DFT results

compound	symmetry	case	theory	remark	Hf-S bond length (most elongated bond of this type) under a tensile strain of 15% [angstrom]	Hf-S bond length (most elongated bond of this type) under a tensile strain of 17.5% [angstrom]	Hf-S bond length (most elongated bond of this type) under a tensile strain of 20% [angstrom]	Hf-S bond length (most elongated bond of this type) under a tensile strain of 22.5% [angstrom]	Hf-S bond length (most elongated bond of this type) under a tensile strain of 25% [angstrom]	Hf-S bond length (most elongated bond of this type) under a tensile strain of 27.5% [angstrom]
HfS$_{2}$	No. 164	1T, uniaxial stress, tensile along [10-10], other stress components fully relaxed	r2SCAN+rVV10	past the first instability in r2SCAN+rVV10	2.730	2.776	2.827	2.880	2.937	3.000